DFT results

nickel disilicide(111) (Fm-3m), slab thickness = 9.3 Å by LDA -> surface energy σ 1.27 J/m^2
MgNiTe4(001) (P21/c), slab thickness = 6.7 Å by PET-OMat-S (machine-learned potential) -> surface energy σ 0.15 J/m^2
TaVC(11-20) (P3m1), slab thickness = 6.0 Å by r²SCAN (remark: doubtful: it includes the strain energy of another functional's geometry) -> surface energy σ 3.64 J/m^2
PbCd4Se5(100) (Imm2), slab thickness = 4.4 Å by optB88-vdW (remark: doubtful: it includes the strain energy of another functional's geometry) -> surface energy σ 0.33 J/m^2
MgCd2HgSe4 (Cm), (010) surface, 4.3 Å film by AM05 -> surface energy σ 0.26 J/m^2
Hf2Pd(100) (I4/mmm), slab thickness = 8.2 Å by r²SCAN+D3(BJ) (remark: doubtful: it includes the strain energy of another functional's geometry) -> surface energy σ 2.54 J/m^2
WRuO4(010) (Cmmm), slab thickness = 3.4 Å by PW91 -> surface energy σ 0.81 J/m^2
full-Heusler LiPd2Ge(110), slab thickness = 8.5 Å by WC (remark: doubtful: it includes the strain energy of another functional's geometry) -> surface energy σ 0.99 J/m^2
GeSiO4(010) (Cmmm), slab thickness = 9.3 Å by GGA-PBE -> surface energy σ 1.01 J/m^2
indium monotelluride(010) (C2/m), slab thickness = 4.4 Å by GGA-PBEsol -> surface energy σ 0.15 J/m^2
CoSn2 (I4/mcm), (101) surface, 6.1 Å film by GGA-PBE (remark: doubtful: it includes the strain energy of another functional's geometry) -> surface energy σ 0.62 J/m^2
B19 TiPt (Pmma), (100) surface, 6.9 Å film by MEAM (force field) -> surface energy σ 2.52 J/m^2
CaZn3O4 (Amm2), (010) surface, 7.8 Å film by GGA-PBEsol (remark: doubtful: the cell's symmetry or starting geometry may have kept it from a lower structure) -> surface energy σ 2.35 J/m^2
BAlSb2 (R3m), (11-20) surface, 4.0 Å film by r²SCAN -> surface energy σ 0.45 J/m^2
lithium(110) (Fm-3m), slab thickness = 10.7 Å by r²SCAN -> surface energy σ 0.53 J/m^2
fcc cobalt(110), slab thickness = 8.6 Å by GGA-PBE (remark: doubtful: it includes the strain energy of another functional's geometry) -> surface energy σ 2.49 J/m^2; vs expt.: Co (Fm-3m): mean surface energy = 1.95 J/m² (solid at melting point)
Pb2SeTe(11-20) (R-3m), slab thickness = 8.9 Å by LDA -> surface energy σ 0.46 J/m^2
WPdSi(010) (Pnma), slab thickness = 7.3 Å by GGA-PBE -> surface energy σ 1.95 J/m^2
AuAg2(0001) (P-3m1), slab thickness = 21.7 Å by EAM (force field) -> surface energy σ 0.78 J/m^2
BeGeAs2 (R3m), (11-20) surface, 7.6 Å film by LDA -> surface energy σ 0.94 J/m^2
MgZnPI(11-20) (P3m1), slab thickness = 4.3 Å by optB88-vdW (remark: doubtful: it includes the strain energy of another functional's geometry) -> surface energy σ 0.44 J/m^2
HfSnO4 (Cmmm), (100) surface, 10.3 Å film by GGA-PBE -> surface energy σ 0.97 J/m^2
Ga2NAs(11-20) (R3m), slab thickness = 3.6 Å by PET-MAD-S 1.6 (machine-learned potential) -> surface energy σ 0.29 J/m^2
Ti3NbCN3 (Cm), (010) surface, 7.5 Å film by MACE-MPA-0 (machine-learned potential) -> surface energy σ 2.63 J/m^2
zinc germanium nitride(11-20) (R3m), slab thickness = 8.1 Å by LDA (remark: doubtful: it includes the strain energy of another functional's geometry) -> surface energy σ 1.63 J/m^2
Zn2STe(11-20) (R3m), slab thickness = 8.1 Å by GGA-PBEsol -> surface energy σ 0.26 J/m^2
zinc telluride(110) (F-43m), slab thickness = 8.7 Å by GGA-PBE -> surface energy σ 0.24 J/m^2; vs expt.: surface energy = 0.56 J/m² ((110) face, fracture energy, fracture experiments)
beta-AlGaO3(100), slab thickness = 11.8 Å by LDA (remark: doubtful: it includes the strain energy of another functional's geometry) -> surface energy σ 1.14 J/m^2
WTiO4(001) (P21/c), slab thickness = 9.9 Å by PET-MAD-S 1.6 (machine-learned potential) -> surface energy σ 1.19 J/m^2
WC-type niobium nitride(11-20), slab thickness = 8.9 Å by GGA-PBEsol (remark: doubtful: it includes the strain energy of another functional's geometry) -> surface energy σ 3.17 J/m^2
BaNbMnAs2 (I-4m2), (100) surface, 6.0 Å film by GGA-PBEsol -> surface energy σ 1.32 J/m^2
ZrO2 (P42/nmc), (100) surface, 14.3 Å film by GGA-PBE (remark: doubtful: it includes the strain energy of another functional's geometry) -> surface energy σ 0.95 J/m^2; vs expt.: ZrO2 (tetragonal, P42/nmc): mean surface energy = 0.9 J/m² (nanostructure, surface enthalpy, nanocrystalline samples, area from XRD crystallite size, oxide melt solution calorimetry)